Computed values

Compound, Space group, Case, Functional, Result
Ru, -, "(001)-cut slab, approximately 10 Å thick, with Cu on the outermost Ru sites", PBE, average nearest-neighbor distance ⟨dNN⟩ 2.627 Å; thickness t measured between outermost atomic centres 7.342 Å; substituent–host NN distance in the slab 2.616 Å
(010)-oriented ZrTiSi4 surface, "Pmmn, no. 59", 5.4-Å-thick slab, LDA, average nearest-neighbor distance ⟨dNN⟩ 2.486 Å; slab thickness d between the centres of the outermost atoms 3.791 Å; shortest interatomic distance 2.352 Å
TaSiC2, P3m1, "(11-20) surface, 6.4 Å film", PBEsol, average nearest-neighbor distance ⟨dNN⟩ 1.890 Å; slab thickness d between the centres of the outermost atoms 4.937 Å; shortest interatomic distance 1.803 Å
Ni2Cl3Br, "C2/m, no. 12", "free-standing 2D crystal, 1-layer-thick film", rev-vdW-DF2, average nearest-neighbor distance ⟨dNN⟩ 2.408 Å; thickness t measured between outermost atomic centres 3.027 Å; length of lattice vector a 6.979 Å
Ba3Sc2O6, I4/mmm, "(101) surface, 12.1 Å film", PBEsol, average nearest-neighbor distance ⟨dNN⟩ 2.180 Å; slab thickness d between the centres of the outermost atoms 11.57 Å; shortest interatomic distance 1.923 Å
(10-10)-oriented L11 NiCu surface, -, 5.7-Å-thick slab, PBEsol, average nearest-neighbor distance ⟨dNN⟩ 2.411 Å; slab thickness d between the centres of the outermost atoms 4.804 Å; shortest interatomic distance 2.350 Å
(10-10)-oriented Ag2In3 surface, "P-3m1, no. 164", 8.3-Å-thick slab, PBE, average nearest-neighbor distance ⟨dNN⟩ 2.862 Å; slab thickness d between the centres of the outermost atoms 6.697 Å; shortest interatomic distance 2.841 Å
(010)-oriented Na2CoGaO4 surface, "C2/m, no. 12", 4.4-Å-thick slab, PBEsol, average nearest-neighbor distance ⟨dNN⟩ 1.965 Å; slab thickness d between the centres of the outermost atoms 3.422 Å; shortest interatomic distance 1.784 Å
(010)-oriented VGeSn surface, "Fdd2, no. 43", 4.5-Å-thick slab, PBEsol, average nearest-neighbor distance ⟨dNN⟩ 2.548 Å; slab thickness d between the centres of the outermost atoms 3.423 Å; shortest interatomic distance 2.423 Å
(10-10)-oriented PdNi surface, "R-3m, no. 166", 4.6-Å-thick slab, PBEsol, average nearest-neighbor distance ⟨dNN⟩ 2.428 Å; slab thickness d between the centres of the outermost atoms 3.476 Å; shortest interatomic distance 2.362 Å
CoICl, -, free-standing 2D crystal, PBE, average nearest-neighbor distance ⟨dNN⟩ 2.455 Å; thickness t measured between outermost atomic centres 3.235 Å; length of lattice vector a 3.740 Å; lattice parameter b 6.397 Å; average distance between Cl and its 3 nearest neighbours 2.427 Å; average distance between I and its 3 nearest neighbours 2.688 Å
(101)-oriented Cu2TlSe2 surface, "I4/mmm, no. 139", 11.0-Å-thick slab, PBEsol, average nearest-neighbor distance ⟨dNN⟩ 2.545 Å; slab thickness d between the centres of the outermost atoms 10.29 Å; shortest interatomic distance 2.311 Å
InGaSe2, "Pm, no. 6", "free-standing 2D crystal, 2 ML", PBE+D3(BJ), average nearest-neighbor distance ⟨dNN⟩ 2.552 Å; thickness t measured between outermost atomic centres 13.44 Å; mean spacing of neighbouring layers 8.166 Å
SnIn, C2/m, "(010) surface, 6.7 Å film", PBEsol, average nearest-neighbor distance ⟨dNN⟩ 3.132 Å; slab thickness d between the centres of the outermost atoms 5.118 Å; shortest interatomic distance 3.069 Å
(110)-oriented TiMoN surface, "I41md, no. 109", 7.4-Å-thick slab, PBEsol, average nearest-neighbor distance ⟨dNN⟩ 1.975 Å; slab thickness d between the centres of the outermost atoms 5.983 Å; shortest interatomic distance 1.851 Å
melonite (NiTe2), -, "(10-11) face, 11.1-Å-thick slab", PBEsol, average nearest-neighbor distance ⟨dNN⟩ 2.514 Å; slab thickness d between the centres of the outermost atoms 8.785 Å; shortest interatomic distance 2.488 Å
(001)-oriented SnGe2O6 surface, "C2/c, no. 15", 5.3-Å-thick slab, PBEsol, average nearest-neighbor distance ⟨dNN⟩ 1.799 Å; slab thickness d between the centres of the outermost atoms 4.825 Å; shortest interatomic distance 1.718 Å
LuGa3, Pm-3m, "(111) surface, 12.2 Å film", PBE, average nearest-neighbor distance ⟨dNN⟩ 2.906 Å; slab thickness d between the centres of the outermost atoms 10.04 Å; shortest interatomic distance 2.834 Å
MgTaNbO6, P-421m, "(100) surface, 9.5 Å film", PBEsol, average nearest-neighbor distance ⟨dNN⟩ 1.909 Å; slab thickness d between the centres of the outermost atoms 9.217 Å; shortest interatomic distance 1.789 Å
(100)-oriented TiTaN surface, "Cmmm, no. 65", 3.5-Å-thick slab, PBE, average nearest-neighbor distance ⟨dNN⟩ 2.083 Å; slab thickness d between the centres of the outermost atoms 2.660 Å; shortest interatomic distance 2.032 Å
(11-20)-oriented MgGeN2 surface, "R-3m, no. 166", 4.4-Å-thick slab, PBEsol, average nearest-neighbor distance ⟨dNN⟩ 2.004 Å; slab thickness d between the centres of the outermost atoms 3.057 Å; shortest interatomic distance 1.913 Å
(100)-oriented MgCd4Te5 surface, "Imm2, no. 44", 4.7-Å-thick slab, PBE, average nearest-neighbor distance ⟨dNN⟩ 2.777 Å; slab thickness d between the centres of the outermost atoms 2.891 Å; shortest interatomic distance 2.745 Å
ottemannite Sn2S3, Pnma, "(010) surface, 3.8 Å film", PBEsol, average nearest-neighbor distance ⟨dNN⟩ 2.439 Å; slab thickness d between the centres of the outermost atoms 2.986 Å; shortest interatomic distance 2.372 Å
In3GaN4, Cm, "(010) surface, 3.4 Å film", PBEsol, average nearest-neighbor distance ⟨dNN⟩ 1.944 Å; slab thickness d between the centres of the outermost atoms 2.746 Å; shortest interatomic distance 1.832 Å